{"formula": "a free-standing (010) film of 6 cation layers cut from polar orthorhombic (Pca21) ZrO2", "case": "polar axis c, 2×1 cell, bare, doped with 2 Al for Zr and 1 O vacancy per 54 Å² cell, dopants in the outermost cation layer", "xc": "one-shot HSE06 on r2SCAN+rVV10 orbitals and geometries", "remark": "not checked against measurements", "dissolution energy of α-Al₂O₃ in the host, with monoclinic ZrO₂ expelled [eV per Al]": 0.163}